{"formula": "orthorhombic intermetallic HfAl", "sg": "Cmcm, No. 63", "case": "Cl at a vacancy of Al near Al on Hf's site", "xc": "r2SCAN", "distance of the Cl defect from the nearest ideal Al lattice position [Å]": 0.74}